With DFT-PBEsol, we obtain for three-coordinated nitrogen with a neighboring niobium atom in a 2 nm HfO<sub>2</sub> dielectric with a 1.6 nm SiO<sub>2</sub> underlayer an equivalent SiO₂ thickness of 2.05 nm.